PBEsol run on rhombohedral ordered In0.6Ga0.4P0.2Sb0.8 (R3m, No. 160) finished: density of states within about 0.4 eV of the Fermi energy = 0.109 states/eV per atom
LDA run on orthorhombic GaAsO4 (gallium arsenate) (C222_1, No. 20), (110) facet, 5.0 Å thick film finished: valence band maximum below the vacuum level = 8.66 eV